First-principles data

| crystal | space group | case | method | remark | substitution energy [eV] |
|---|---|---|---|---|---|
| cubic ordered Al0.25Ga0.75As | Pm-3m | Cd at the Al position (Cd_Al), 1 in 4 | SevenNet-l3i5 (machine-learned potential) | - | 0.6 |
| tetragonal FeAu7 | I4/mmm | vanadium at the Fe position, 1 in 4 | PET-OMat-S (machine-learned potential) | doubtful | -0.3 |
| rhombohedral ordered MgSn0.5Ge0.5O3 | R3 | Sb at the Sn position (Sb_Sn), 1 in 4 | SevenNet-l3i5 (machine-learned potential) | - | 1.1 |
| trigonal BaNa2S2 | P-3m1 | P at the S position (P_S), 1 in 12 | GGA-PBEsol | - | 3.4 |
| tetragonal Zr3GeO8 | I-42m | Ta at the Zr position (Ta_Zr) (4-fold site), 1 in 6 | SevenNet-l3i5 (machine-learned potential) | - | 2.0 |
| cubic Fe7Co | Im-3m | Ru at the Co position (Ru_Co), 1 in 4 | GGA-PBEsol | - | 0.6 |
| tetragonal SrTiO3 | I4/mcm | Zr substituting for Ti, 1 in 8 | GGA-PBEsol | doubtful | -0.3 |
| trigonal ScCu2GaO4 | P-3m1 | Hg at the Ga position (Hg_Ga), 1 in 4 | MACE-MPA-0 (machine-learned potential) | - | 4.3 |
| hexagonal VB2 | - | Mn at the vanadium position (Mn_V), 1 in 8 | GGA-PBE | - | 1.7 |
| tetragonal ordered Zr0.75Ti0.25N | P4/mmm | Hf at the Zr position (Hf_Zr) (site 1 of 2), under +0.75% of biaxial strain in the (001) plane, 1 in 12 | PET-MAD-S 1.6 (machine-learned potential) | - | 0.0 |
| monoclinic ordered BiSbSe1.5Te1.5 | Cm | Sn at the Bi position (Sn_Bi) (next to 6 Se), 1 in 6 | PET-MAD-S 1.6 (machine-learned potential) | doubtful: it includes the strain energy of another functional's geometry | 0.2 |
| monoclinic ZrSnSe4 | P2/m | P at the Se position (P_Se) (next to 2 Sn and 1 Zr), 1 in 16 | r2SCAN meta-GGA | doubtful: it includes the strain energy of another functional's geometry | 1.9 |